First-principles data

We ran PET-MAD-S 1.6 (machine-learned potential) on ScAlN2 [P4/mmm] (+2.4% uniaxial strain along [110]) and found that its volume is 10 Å³ per atom.